Computed values

GW (G₀W₀@PBE) run on tetragonal TiPbO3 (space group P4mm) finished: calculated band gap = 3.23 eV
HSE06@PBE run on antifluorite Na2Se (space group Fm-3m), +1% uniaxial deformation along [001] finished: calculated smallest direct gap = 2.830 eV
PBEsol run on SnTiSr2O6 (space group I4/m), +0.8% uniaxial deformation along [001] finished: mean transverse strain = -0.239 %
PBEsol run on ScGaIn2N4 (space group I-4), (100) plane strained biaxially by +1.6% finished: energy relative to the unstrained cell = 2.989 meV/atom, mean in-plane stress, positive in tension = 2.154 GPa
PBE+U run on Cr3SrO6 (space group C2/m) finished: volume = 11.4 Å³/atom
PBEsol run on Mg2SSe (space group R-3m), (11-20) plane strained biaxially by +2.4% finished: hole mass (harmonic mean over directions) = 0.385 m_e, energy relative to the unstrained cell = 9.800 meV/atom, mean in-plane stress, positive in tension = 3.367 GPa
MACE-MPA-0+D3(BJ) (machine-learned potential) run on InYN2 (space group P4/nmm) finished: volume = 13.7 Å³/atom
r²SCAN+rVV10 run on MoWSe4 (space group P-6m2) finished: energy of formation = -0.68 eV/atom